Calculated properties

Task: estimate the N12 result for MnRh<sub>2</sub>Ga [Fm-3m, no. 225] (parallel magnetic moments).
Answer: magnetization M 1.0 Bohr magnetons per atom

Q: What does AM05 give for PtPdSi2 [P4/mmm] (remark: doubtful: it includes the strain energy of another functional's geometry)?
A: The relative energy vs. the Fm-3m polymorph is 22.84 meV atom⁻¹.

Q: What does PET-OMat-S (machine-learned potential) give for YCoF6 [R-3] (remark: without LO-TO splitting)?
A: The highest-frequency Γ mode without LO–TO splitting is 568 cm-1.

Q: What does r²SCAN give for ordered Na<sub>0.5</sub>Li<sub>0.5</sub>VSe<sub>1.5</sub>S<sub>0.5</sub> [C2/m, no. 12]?
A: The hole effective mass (harmonic mean over directions) is 1.200 m₀.

Q: What does rVV10 give for AgSb2Br12 [P-1] (+1.2% biaxial strain in the (001) plane)?
A: The volume per atom is 31 Å³/atom.

Q: What does rev-vdW-DF2 give for Re<sub>2</sub>MoTe<sub>6</sub> [P-6m2, no. 187]?
A: The ΔE<sub>f</sub> is 0.1 eV atom⁻¹.

Q: What does r²SCAN give for PdIr<sub>6</sub>Sn<sub>4</sub> [P3m1, no. 156] (constrained to the PdNi<sub>6</sub>Sn<sub>4</sub> lattice)?
A: The density of electronic states g(E) within roughly 0.4 eV on either side of the Fermi level is 0.511 states/eV per atom.

Q: What does MS2 give for Mo<sub>5</sub>Al<sub>2</sub>C<sub>2</sub>N [R-3m, no. 166] (under 15 GPa pressure)?
A: The density of electronic states g(E) within roughly 0.2 eV on either side of the Fermi level is 0.838 states/eV per atom.